At the TASK level, Sr2Sn (space group Fm-3m) shows a CBM effective mass of 0.52 m₀.
According to HSE06, BeHg3S4 (space group I-42m) (under biaxial strain of +1% in the (001) plane, other dimensions fixed) (remark: doubtful: two programs disagree under PBEsol) has an E(ε) − E(0) of 2.003 meV/atom.
According to WC, TaNi3 (space group Pm-3m) has an electronic DOS in a window of about ±0.2 eV centered on the Fermi energy of 1.978 states/eV per atom and a Fermi-surface average of vF of 1.383 10⁵ m/s.
At the BLYP level, Y3GaO6 (space group R3) (remark: doubtful: it includes the strain energy of another functional's geometry) shows a mixing enthalpy with respect to R-3c Ga2O3 and R-3c Y2O3 of 56.96 meV/atom.